Computed values

formula; symmetry; method; result
TiP2S6; P42/m, no. 84; DFT (r2SCAN); "effective mass of holes in the a–b plane 1.7 m₀; mh* along c 0.38 m₀"
Ba2InMoO6; I4/mmm, no. 139; r²SCAN+U; "effective mass of holes in the a–b plane 5.6 m₀; mh* along c 4.8 m₀"
OsBr6F2; P21/c; r²SCAN+rVV10; "hole effective mass at 15 degrees from the direction perpendicular to the bc plane 1.1 m₀; mh* along b 1.8 m₀"
ZrP2Se7; Fddd, no. 70; r²SCAN+rVV10; "mh* along c 0.89 m₀; mh* along b 1.7 m₀; a-axis hole effective mass 2.5 m₀"